First-principles data

When ordered Ba₂.₅Sr₀.₅S₂O in C2/m is calculated with r²SCAN (remark: doubtful: the cell and its end members may not have kept one structure), the mixing energy relative to Ba₅SrO₆ and Ba₅SrS₆ in the C2/m structure is 98.43 meV per atom.